Calculated properties

crystal & case & theory & remark & spectral width of the emission at T = 0 K (e⁻ capture, initial q = 0) [eV] \\
\hline
baddeleyite-type hafnia & Pb substituting for Hf, total magnetic moment 0 μB for q = 0 and 1 μB for q = -1 & DD-r2SCAN & one charge is never the lowest (negative U); such values missed their lab check & 0.63 \\